First-principles data

Q: What does r2SCAN+rVV10 give for the (110) Zr4ScTe4 surface (space group I4/m)?
A: The E_surf is 0.7 J/m^2.

Task: estimate the r2SCAN+rVV10 result for the (0001) Bi4Pt3Te2 surface (space group P31m).
Answer: E_surf 0.4 J/m^2

Task: estimate the r2SCAN result for the (111) surface of C15 ScAl2 (space group Fd-3m).
Answer: E_surf 1.4 J/m^2

Q: What does LDA give for the (041) BiZr surface (space group Cmcm)?
A: The E_surf is 1.1 J/m^2.

Q: What does r2SCAN+rVV10 give for the (010) surface of NaGaCl4 (space group P212121)?
A: The E_surf is 0.2 J/m^2.

Task: estimate the r2SCAN result for the (103) surface of Cu2InBSe4 (space group I-42m).
Answer: E_surf 0.4 J/m^2

Q: What does r2SCAN+rVV10 give for the (100) Si3As4 surface (space group I-42m)?
A: The E_surf is 0.9 J/m^2.

Q: What does r2SCAN give for the (013) surface of Hf3Re (space group Immm)?
A: The E_surf is 2.2 J/m^2.